Crystal; Symmetry; Case; Method; Density of states within about 0.4 eV of the Fermi energy [states/eV per atom]
Al2Cu; P-3m1; neutral Al vacancy, 27-atom cell; LDA; 0.318
TiNbCo₆; #123; -; r2SCAN; 1.019